| Formula | Space group | Method | Density of states at the Fermi level with spin-orbit coupling [per eV per atom] |
|---|---|---|---|
| PtAg₃F₈ | C222 | r²SCAN | 0.46 |
| IrLa₆Te₂ | P6̄2m | r²SCAN+rVV10 | 0.76 |